Computed values

crystal & theory & remark & work of interfacial separation [J/m²] \\
\hline
cubic Ni(100) on tetragonal SnO(001) & r2SCAN+rVV10 & this method failed a lab check: work of separation & 1.92 \\